DFT results

Task: estimate the r2SCAN result for copper cadmium germanium selenide (P1).
Answer: energy difference ΔE with respect to the I$\bar{4}$2m ordered configuration 14.90 meV/atom

Task: estimate the HSE06+D3 result for TlAgBr2Cl2 (Cm).
Answer: average of the 6 shortest interatomic distances from the Ag site 2.835 angstrom

Task: estimate the HSE06 result for AuSn$_4$InSb$_4$ (P2) (-1.5% axial strain along [001] at fixed cross-section).
Answer: calculated bandgap 0.00 eV

Task: estimate the LDA result for Cu$_2$CrI$_6$ (R3).
Answer: net magnetic moment μ 0.29 μ_B/atom